Simulation summary

Formula  Space group  System  Functional  Remark  Result
(benzene)(1,3-cyclohexadiene)ruthenium adsorbed on W(110), with half a layer of O in threefold hollows (2×1)  -  coverage 0.88 per nm², reacted: split into RuC6H8 (on O and W) and C6H6 (unbound), 6 Ru-C bonds opened  r²SCAN+rVV10  not checked against measurements; other products may be lower  reactive adsorption energy from the gas (negative if exothermic) -2.47 eV
Ti3Pd5  P4/mmm, tetragonal  crystal structure from r2SCAN  PBEsol  the lattice has imaginary phonons at 295 K in one or more functionals  mean Fermi velocity 3.85 ×10⁵ m/s